Computed values

| Formula | Space group | Case | Functional | Remark | Result |
|---|---|---|---|---|---|
| α-cristobalite silica | P43212, #96 | +4.5% [001]/[100] shear strain | Vashishta (force field) | - | strain energy 2.666 meV/atom; shear stress τ 1.389 GPa |
| Na2Zn2CSe | P4mm, #99 | [110] axis strained uniaxially by +3% | PBE+D3(BJ) | - | strain energy 4.431 meV/atom; uniaxial stress (tension positive) 2.784 GPa |
| ordered Hf0.5Zr0.5SiO4 | I-4m2, #119 | biaxial ε∥ = +2%, (110) plane | MACE-MPA-0 (machine-learned potential) | - | strain energy 8.700 meV/atom; mean biaxial stress (tension positive) 6.185 GPa |
| HfZrSe4 | - | sheet, +3% uniaxial strain along a shortest lattice vector, other dimensions held | PET-MAD-S 1.6 (machine-learned potential) | - | strain energy 7.365 meV/atom; uniaxial stress (tension positive) 1.864 N/m |
| NaBaCeSbO6 | F-43m | -0.5% uniaxial strain along [111] | DFT-PBEsol | - | strain energy 0.028 meV/atom; uniaxial stress (tension positive) -0.420 GPa |
| Cr3Hf2ZrN6 | Amm2, #38 | +1.5% [010]/[100] shear strain | PET-OMat-S (machine-learned potential) | - | strain energy 0.813 meV/atom; shear stress τ 1.645 GPa |
| LiF2H | R-3m | -2% biaxial strain in the (0001) plane | DFT-PBE | - | strain energy 2.832 meV/atom; mean biaxial stress (tension positive) -1.802 GPa |
| HfSnSe4 | P-3m1, #164 | biaxial ε∥ = -0.8%, (0001) plane | PBE+D3(BJ) | - | strain energy 1.426 meV/atom; mean biaxial stress (tension positive) -1.114 GPa |
| SnSi4C | P3m1, #156 | (0001)-plane biaxial strain: +1.6%, cell clamped out of plane | MACE-MPA-0 (machine-learned potential) | doubtful: it relaxed to a cell whose proportions differ from the given one's by over 8% | strain energy 3.211 meV/atom; mean biaxial stress (tension positive) 1.704 GPa |
| Ba2SrTi3O9 | P4mm | -0.8% biaxial strain in the (001) plane | PET-OMat-S (machine-learned potential) | - | strain energy 1.167 meV/atom; mean biaxial stress (tension positive) -1.730 GPa |
| ordered In0.5Ga0.5AlO3 | R3, #146 | biaxial ε∥ = -1.2%, (0001) plane | DFT-PBEsol | - | strain energy 4.764 meV/atom; mean biaxial stress (tension positive) -6.168 GPa |
| YScTa2Ga4As4 | C222, #21 | ε = +2% along [100], all other strain components zero | MACE-MPA-0 (machine-learned potential) | - | strain energy 3.283 meV/atom; uniaxial stress (tension positive) 2.832 GPa |
| FeTaS4 | Cmmm, #65 | biaxial ε∥ = +1%, (001) plane | SevenNet-l3i5 (machine-learned potential) | - | strain energy 1.586 meV/atom; mean biaxial stress (tension positive) 1.436 GPa |
| titanium monosilicide | Cmmm, #65 | biaxial ε∥ = +1%, (100) plane | PET-OMat-S (machine-learned potential) | - | strain energy 1.445 meV/atom; mean biaxial stress (tension positive) 1.645 GPa |
| GeSb2Se2Te2 | - | sheet, +1.5% uniaxial strain along a shortest lattice vector | DFT-PBEsol | - | strain energy 1.084 meV/atom; uniaxial stress (tension positive) 1.261 N/m |
| akimotoite (magnesium metasilicate) | - | biaxial ε∥ = +3%, (0001) plane | MACE-MPA-0 (machine-learned potential) | - | strain energy 25.07 meV/atom; mean biaxial stress (tension positive) 14.19 GPa |